bare ruthenium(0001), reaction Hf(OtBu)4 → Hf(OtBu)3* + OtBu* (Hf(OtBu)4 = tetrakis(tert-butoxo)hafnium) at a full inhibitor layer of acetylacetone (enol) (bound by Hacac → C5H7O2* + ½ H2; 2.5 per nm²), A = 1.57 nm² per cell
functional: optB88-vdW//r2SCAN+rVV10
remark: not checked against measurements; the inhibitors move aside, over an unknown barrier
reaction energy from the separated reactants to the adsorbed products: -0.16 eV

clean (111) surface of rhodium, surface Rh atom (bonded to 9 Rh, and to C and Al of the adsorbate; 0.2 Å above the adsorbate-free surface's top heavy atom) beside reacted AlMe2Cl (split into CH3AlCl (on Rh) and CH3 (on Rh)), adsorbed at an areal density of 1.01/nm²
functional: r2SCAN on r2SCAN+rVV10 geometries
remark: other products may be lower
Bader atomic charge q(Rh) in the electronic ground state: -0.27 e
Bader charge of Rh with the core hole (hole charge included): -0.33 e